Computed values

[ωB97X-D3(BJ)] gaseous W(NO), name: nitrosyltungsten (remark: a ground state's spin is unsure): W-N distance = 1.762 Å